Pd2 Sr3 Zn1 [Pnma, no. 62] / r2SCAN meta-GGA / maximum ρλ over the transport axes 41.5 ×10⁻¹⁶ Ω m²
Sc5ZrIn4 [P4/mmm] / r2SCAN meta-GGA / interband contribution to ε_2 at 3 eV 14 / interband contribution to ε_2 at 5 eV 9.3
Al1 La3 Ni1 S7 [P6_3, no. 173] / r2SCAN meta-GGA / main component V_zz of the EFG tensor at La -10.6 ×10²¹ V/m² / lanthanum electric field gradient (EFG) asymmetry parameter 0.99 / abs(C_Q) for La 52.6 MHz / highest-frequency La NQR line 10.1 MHz / main component V_zz of the EFG tensor at Ni 1.20 ×10²¹ V/m² / nickel electric field gradient (EFG) asymmetry parameter 0.00
Br6 Hf1 Li1 Na1 [P-31c, no. 163] / r²SCAN+rVV10 / energy separation ΔE to the next valence band 0.00 eV